Simulation summary

PBE run on (010) orthorhombic Ti2Hf2CN surface (Cmmm, #65), 15.3 Å slab finished: mean nearest-neighbor separation = 2.155 Å, geometric slab thickness excluding atomic radii = 14.40 Å, shortest interatomic contact = 2.109 Å
PBE run on Ni3Fe2, slab cut parallel to the (100) plane, approx. thickness: 7 Å, orientation: {211} (parent cubic basis), substitution: Co for outermost Ni finished: mean nearest-neighbor separation = 2.431 Å, vertical height h between the lowest and highest atoms = 6.236 Å, distance from a substituent to the closest unsubstituted atom of the slab = 2.387 Å
PBE run on Mg2ZnO3 (C2/m), (010) surface, 4.5 Å film finished: mean nearest-neighbor separation = 2.034 Å, geometric slab thickness excluding atomic radii = 2.905 Å, shortest interatomic contact = 2.009 Å
r2SCAN run on (11-20) rhombohedral NaNCO surface (R3m, #160), 3.5 Å slab finished: mean nearest-neighbor separation = 1.456 Å, geometric slab thickness excluding atomic radii = 1.927 Å, shortest interatomic contact = 1.185 Å
PBE run on (010) monoclinic Zn3STe2 surface (Cm, #8), 12.6 Å slab finished: mean nearest-neighbor separation = 2.463 Å, geometric slab thickness excluding atomic radii = 11.48 Å, shortest interatomic contact = 2.310 Å
PBEsol run on (110) cubic iron surface (Fm-3m, #225), 3.6 Å slab (remark: doubtful) finished: mean nearest-neighbor separation = 2.243 Å, geometric slab thickness excluding atomic radii = 2.188 Å, shortest interatomic contact = 2.188 Å
PBEsol run on (110) face-centered cubic titanium surface, 12.9 Å slab finished: mean nearest-neighbor separation = 2.785 Å, geometric slab thickness excluding atomic radii = 11.22 Å, shortest interatomic contact = 2.733 Å
PBEsol run on (11-20) hexagonal ordered Ta0.5Nb0.5C surface (P-6m2, #187), 7.4 Å slab finished: mean nearest-neighbor separation = 2.072 Å, geometric slab thickness excluding atomic radii = 5.978 Å, shortest interatomic contact = 2.014 Å
rev-vdW-DF2 run on rhombohedral carbon (R-3m, #166), nanosheet, 3 ML finished: mean nearest-neighbor separation = 1.423 Å, vertical height h between the lowest and highest atoms = 6.894 Å, mean interlayer spacing ⟨d⟩ = 3.447 Å
PBE run on ZrTiN2 (R-3m), (11-20) surface, 9.4 Å film finished: mean nearest-neighbor separation = 2.101 Å, geometric slab thickness excluding atomic radii = 7.724 Å, shortest interatomic contact = 1.988 Å
PBE run on (11-20) Bi2Te3-type indium(III) telluride surface, 6.4 Å slab finished: mean nearest-neighbor separation = 2.903 Å, geometric slab thickness excluding atomic radii = 4.609 Å, shortest interatomic contact = 2.820 Å
r2SCAN+D3(BJ) run on monoclinic ordered MgI1.25Br0.75 (Cm, #8), nanosheet, 1L finished: mean nearest-neighbor separation = 2.781 Å, vertical height h between the lowest and highest atoms = 3.462 Å, unit-cell parameter a = 8.080 Å, length of lattice vector b = 13.93 Å
PBEsol run on (010) orthorhombic ordered W0.75Mo0.25 surface (Cmmm, #65), 4.5 Å slab finished: mean nearest-neighbor separation = 2.583 Å, geometric slab thickness excluding atomic radii = 2.093 Å, shortest interatomic contact = 2.546 Å
PBE run on (100) orthorhombic tellurium trioxide surface (Pnma, #62), 7.9 Å slab finished: mean nearest-neighbor separation = 1.886 Å, geometric slab thickness excluding atomic radii = 8.519 Å, shortest interatomic contact = 1.780 Å
PBEsol run on (001) monoclinic silver diphosphide surface (P21/c, #14), 7.1 Å slab finished: mean nearest-neighbor separation = 2.244 Å, geometric slab thickness excluding atomic radii = 5.971 Å, shortest interatomic contact = 2.104 Å
r2SCAN run on (11-20) hexagonal HfSe surface (P-6m2, #187), 3.5 Å slab finished: mean nearest-neighbor separation = 2.708 Å, geometric slab thickness excluding atomic radii = 2.667 Å, shortest interatomic contact = 2.708 Å
PBEsol run on titanium monosilicide, slab cut parallel to the (001) plane, around 10 angstroms thick, outermost silicon swapped out for copper finished: mean nearest-neighbor separation = 2.439 Å, vertical height h between the lowest and highest atoms = 8.897 Å, distance from a substituent to the closest unsubstituted atom of the slab = 2.323 Å
PBE run on (11-20) rhombohedral BeGeAs2 surface (R3m, #160), 5.8 Å slab finished: mean nearest-neighbor separation = 2.297 Å, geometric slab thickness excluding atomic radii = 4.320 Å, shortest interatomic contact = 2.200 Å
PBEsol run on Zr2Cu, slab cut parallel to the (001) plane, around 11 angstroms thick, outermost zirconium swapped out for hafnium finished: mean nearest-neighbor separation = 2.764 Å, vertical height h between the lowest and highest atoms = 8.689 Å, distance from a substituent to the closest unsubstituted atom of the slab = 2.717 Å
PBE run on (110) tetragonal Al5NiPt2Ru2 surface (P4mm, #99), 8.7 Å slab finished: mean nearest-neighbor separation = 2.528 Å, geometric slab thickness excluding atomic radii = 6.849 Å, shortest interatomic contact = 2.385 Å
PBEsol run on CaNiZnP2 (I-4m2), (100) surface, 3.9 Å film finished: mean nearest-neighbor separation = 2.351 Å, geometric slab thickness excluding atomic radii = 5.063 Å, shortest interatomic contact = 2.149 Å
PBEsol run on tantalum nitride, slab cut parallel to the (11-20) plane, around 9 angstroms thick, outermost tantalum swapped out for niobium finished: mean nearest-neighbor separation = 2.147 Å, vertical height h between the lowest and highest atoms = 7.159 Å, distance from a substituent to the closest unsubstituted atom of the slab = 2.056 Å
r2SCAN run on (110) zinc-blende aluminum antimonide surface, 13.2 Å slab finished: mean nearest-neighbor separation = 2.663 Å, geometric slab thickness excluding atomic radii = 11.46 Å, shortest interatomic contact = 2.644 Å
PBE run on (001) B1 niobium monocarbide surface, 9.0 Å slab finished: mean nearest-neighbor separation = 2.145 Å, geometric slab thickness excluding atomic radii = 6.801 Å, shortest interatomic contact = 2.049 Å